Simulation summary

Within r2SCAN, CaFe2As2(1 0 3) surface [I4/mmm, tetragonal] (Fe termination above As) is found to have a surface energy of 0.68 J/m2.

SnVO2(10-11) surface [R-3m, rhombohedral] (half a layer of Sn termination above O) was studied in r2SCAN, where its surface energy equals 0.75 J/m2.

Ca4BiNTe(0 1 0) surface [Cmcm, orthorhombic] (2 Ca termination above BiTe) was studied in r²SCAN+rVV10, where its surface energy equals 0.45 J/m2.

Within r2SCAN, Sr6TaO8(1 1 1) surface [Fm-3m, cubic] (half a layer of Sr termination above O) is found to have a surface energy of 0.54 J/m2.